DFT results

GeSi3 [Fmm2, No. 42] by GGA-PBEsol → volume 22.0 Å³ per atom